We ran r²SCAN ΔSCF on HSE06 geometries on a Si atom (bonded to 4 N at 1.67 to 1.76 Å; 2.2 Å from the defect's centre; 1.7 Å into the amorphous Si3N4 from the interface) at an N dangling bond (backed by two Si) with added F (charge 0; at the interface) in a stack of Si3N4/Si(001) interface (remark: atoms' shifts narrowly missed their lab check; one small model of the interface; the frozen core made Si's shifts 12% too large in test molecules) and found that its core-level Si 2p binding-energy shift (relative to the same atom without the defect) is 0.30 eV. We ran ωB97M-V/SMD//B3LYP-D4 on the first transition state along the H2SO4-mediated Si–O hydrolysis pathway of an aqueous Si(OH)2F-OSi(OH)3 cluster representing SiO2 (3 further explicit waters, etchant at 1 mol/L, its parts already together, associative path; at this point: Si-O forms) and found that its Si-O Wiberg bond order (bond to the leaving group) is 0.71, its intrinsic atomic orbital charge on the central Si is 1.98 e, its intrinsic atomic orbital charge on the leaving O is -1.02 e and its Si-O Wiberg bond order (forming bond) is 0.20. When one NH3 molecule in amorphous SiN:H containing 20 at.% hydrogen (modeled as Si44N62H26) (lowest-energy solute site in one amorphous cell, centred 2 Å from the nearest atom of the solute-free host, minimum solute–host separation r(N–H) = 1.86 Å) is calculated with r²SCAN+rVV10 (remark: not checked against measurements; the glass is a bond-switching model; for the intact gas, which may also react with the glass), the solution energy (from the free gas, negative if bound) is -0.76 eV and the zero-point correction to the solution energy is 0.08 eV. We ran ωB97M-V/SMD//B3LYP-D4 on the aqueous cleavage of the In-P bond of In(OH)2(H2O)-PH2 (a cluster model of InP) by water (4 further explicit waters, in pure water, hydrolysis) (remark: this method missed its lab check; rough, as its top isn't a saddle; the metal has fewer neighbors than in many solids, so may react far more easily than its film; the metal may hold too few waters; ωB97M-V's barriers on metals are below measured ones) and found that its gas-phase electronic part of the Gibbs energy barrier at 25 °C is 217.6 kJ/mol, its continuum solvation part of the Gibbs energy barrier at 25 °C is -86.4 kJ/mol, its zero-point part of the Gibbs energy barrier at 25 °C is -16.3 kJ/mol, its thermal enthalpy part of the Gibbs energy barrier at 25 °C is 4.6 kJ/mol and its entropic (-TΔS) part of the Gibbs energy barrier at 25 °C is -11.5 kJ/mol. We ran BEEF-vdW on rev-vdW-DF2 geometries on an ordered monolayer of the alkyne C20H38 (R-C≡CH → RCC* + ½ H2, R = octadecyl) on pristine (111) facet of Au (3.92 molecules/nm², 2 per cell) (remark: not checked against measurements; without the herringbone reconstruction) and found that its reaction energy per molecule (from the uncoated surface and the gas, negative if favourable) is -0.31 eV and its work function of the uncoated surface is 5.39 eV. We ran r²SCAN+rVV10 on the reaction Ru(dmbd)(CO)3 → Ru(dmbd)(CO)2* + CO* (Ru(dmbd)(CO)3 = tricarbonyl(2,3-dimethylbutadiene)ruthenium) at a full inhibitor layer of aniline (bound by aniline → C6H6N* + ½ H2; 1.9 per nm²), less one molecule per cell, on clean (0001) surface of ruthenium (simulation cell cross-section 1.57 nm²) (remark: not checked against measurements) and found that its reaction energy (from the separated reactants to the adsorbed products) is -4.82 eV. When an H atom (neighbours Zn at 1.64 Å (which has 3 O), Zn at 1.66 Å (3 O); nearest O at 2.47 and 2.57 Å) at an O vacancy holding one H (charge -1; as H on metal; the missing O was bonded to 2 Ga and 2 Zn; nearest metals Ga at 1.3 Å, Zn at 1.8 Å, Zn at 2.1 Å, Zn at 3.2 Å and Zn at 3.4 Å) in amorphous Ga-Zn oxide (Ga:Zn = 1:1) is calculated with HSE06 on r²SCAN geometries (remark: such values missed their lab check, which had only other elements; a learned potential made the glass; metals trap two of the electrons, and in HSE06 such forms are almost never as stable as charge +1), the quadrupole coupling C_Q of ²H is 0.075 MHz and the field-gradient asymmetry η is 0.37. We ran r2SCAN meta-GGA on the Σ97 (940)[001] symmetric tilt grain boundary in fcc Cu (remark: this method missed its lab check) and found that its grain boundary energy is 1.062 J/m² and its excess volume per area is 0.32 Å. We ran DFT-LDA on Mo:Hf0.5Zr0.5O2, monoclinic P21/c, with Mo on 12.5% and compensating vacancies on 6.25% of the cation sites (zero external stress, random alloy modelled by one Zr14Hf12Mo4O64 SQS) (remark: not checked against measurements) and found that its shortest edge of the pseudocubic cell is 5.027 Å, its middle edge of the pseudocubic cell is 5.134 Å and its longest edge of the pseudocubic cell is 5.234 Å. When the H_i–Ca_Al pair in corundum (Al2O3) (q = +1, point group C1) is calculated with r2SCAN meta-GGA, the bond length H-O (at the defect) is 0.994 Å, the distance H···O (to the nearest acceptor that the defect's H faces) is 1.745 Å and the net spin moment is 1 μB. We ran HISS on an a-HfO2 film on a-Al2O3 (interface number 2) (remark: one small model of the interface; the same calculation in HSE06 missed its lab check) and found that its valence band offset (VBM of amorphous HfO2 less that of amorphous Al2O3) is -0.17 eV and its conduction band offset (CBM of amorphous Al2O3 less that of amorphous HfO2) is 0.32 eV. When Bi_S in free-standing monolayer 2H-MoS2 is calculated with r²SCAN+rVV10+SOC (remark: such values missed their lab check), the transition level above valence band (+1/0) is -0.06 eV, the transition level below conduction band (+1/0) is 1.79 eV, the transition level relative to the vacuum level (+1/0) is -6.18 eV, the transition level above valence band (0/-1) is 0.94 eV, the transition level below conduction band (0/-1) is 0.79 eV and the transition level relative to the vacuum level (0/-1) is -5.19 eV. We ran PBE0-D3(BJ)/SMD//B3LYP-D4 on the reaction SiHF2(SiH3) + H2O2 → H2O + SiF2(OH)(SiH3) in aqueous solution (in pure water, 1 M undissociated molecules, continuum solvation only) (remark: checked against only a few measurements) and found that its Gibbs energy of reaction at 25 °C is -448.0 kJ/mol. We ran r2SCAN meta-GGA on a Zn atom (with a share of the trapped electrons; neighbours O at 2.02, 2.06 and 2.17 Å; nearest metal Zn at 2.51 Å; 3.29 Å from the defect) at an O vacancy holding one H (charge -1; as H on metal; the missing O was bonded to 4 Zn; nearest metals Zn at 1.8 Å, Zn at 1.8 Å, Zn at 2.2 Å, Zn at 2.7 Å and Zn at 3.3 Å) in non-crystalline Ga-Zn oxide of metal composition Ga:Zn = 1:5 (remark: such values missed their lab check; a learned potential made the glass; metals trap two of the electrons, and in HSE06 such forms are almost never as stable as charge +1; the sign means little, as η is near 1) and found that its quadrupole coupling C_Q of ⁶⁷Zn is 19.0 MHz and its field-gradient asymmetry η is 0.83. We ran r²SCAN+rVV10 on the reaction N-H* + RuCp2 → N-Ru(C5H5)* + CpH (RuCp2 = bis(cyclopentadienyl)ruthenium) on AlN(0001) with a mixed 3:1 NH2:NH3 termination, one group on every top Al atom (simulation cell cross-section 1.00 nm²) (remark: the polar slab has an unscreened field) and found that its length of the new Ru-N bond in the product is 2.21 Å. We ran scalar-relativistic PBE0 on a free pair of neutral silicon and potassium atoms (lowest state found, E(AB) − E(A) − E(B)) (remark: not checked against measurements) and found that its interaction energy (1 Å apart) is 82.41 eV, its interaction energy (1.1 Å apart) is 54.50 eV, its interaction energy (1.2 Å apart) is 36.07 eV, its interaction energy (1.3 Å apart) is 24.12 eV, its interaction energy (1.4 Å apart) is 16.39 eV and its interaction energy (1.5 Å apart) is 11.32 eV. When a Si dangling bond (backed by two N and one O) with P in place of the Si near the interface of SiO2 on Si3N4 (0.7 Å from interface 2 on the amorphous Si3N4 side) is calculated with HSE06 hybrid DFT (remark: one site in one model; shallow levels aren't counted; the defect moves or rebonds away from this site), the stable charge with the Fermi level at the VBM of amorphous Si3N4 is 2 e and the stable charge with the Fermi level at the CBM of amorphous Si3N4 is -2 e. When an isolated pair of neutral F and V atoms (lowest electronic state found, relative to the separate atoms) is calculated with scalar-relativistic LDA (remark: not checked against measurements), the interaction energy (0.9 Å apart) is 43.55 eV, the interaction energy (1 Å apart) is 24.31 eV, the interaction energy (1.1 Å apart) is 11.85 eV, the interaction energy (1.2 Å apart) is 3.865 eV, the interaction energy (1.3 Å apart) is -1.025 eV and the interaction energy (1.4 Å apart) is -3.886 eV. We ran DFT (PBEsol) on calcium and germanium co-doped AlN, hexagonal BN-like polymorph with planarity enforced, 12.5% and 12.5% of cation sites respectively (zero external stress, random alloy modelled by one Al36Ca6Ge6N48 SQS) (remark: not checked against measurements) and found that its energy relative to the wurtzite phase is 226.6 meV per formula unit. We ran rev-vdW-DF2 on the reaction 2 Ru(EtCp)2(g) + 3 SiH2Cl2(g) → Ru2Si3(s) + 4 cyclo[C(CHCH3)CHCHCHCH](g) + 2 H2(g) + 6 HCl(g) (remark: this method missed its lab check, putting depositions too far uphill) and found that its electronic reaction energy is 6.04 eV, its reaction free energy with each gas at 1 bar (200 °C) is 0.45 eV, its reaction free energy with each gas at 1 bar (300 °C) is -0.57 eV and its reaction free energy with each gas at 1 bar (400 °C) is -1.59 eV. When SiH4 adsorbed on amorphous HfO2 with 6.7 F per nm² (coverage 0.84 per nm², intact) is calculated with RPBE-D3//r²SCAN+rVV10 (remark: not checked against measurements; one small patch, and a learned potential made the glass; the surface is metastable, as it has a lower form), the adsorption energy (negative if bound) is -0.44 eV. We ran vdW-DF2 on BuNH2 adsorbed on bare W(110) (coverage 0.88 × 10¹⁴ cm⁻², molecular state) and found that its shortest bond from adsorbate N to surface W is 2.40 Å. We ran r2SCAN meta-GGA on Pca21-phase Hf0.5Zr0.5O2 doped with 3.12% La and 3.12% Al (cation-site basis) and containing 1.56% compensating O vacancies (O-site basis) (zero pressure, single Hf15Zr15LaAlO63 SQS realization, lowest switching path found with all atoms free to move independently, 32 f.u.) (remark: not checked against measurements) and found that its switching barrier is 27.1 meV per formula unit. When Se-doped InP (F-43m, 6.1×10²⁰ cm⁻³, 3.12% of P sites substituted) (without spin-orbit coupling, r2SCAN+rVV10 cell size and shape kept as before doping, periodically spaced neutral dopants) is calculated with LAK on r²SCAN geometries (remark: not checked against measurements), the dopant scattering potential for electrons (rms matrix element times cell volume, between states 0.93 Å⁻¹ apart and 0.90 eV from the band edge) is 64 eV Å³.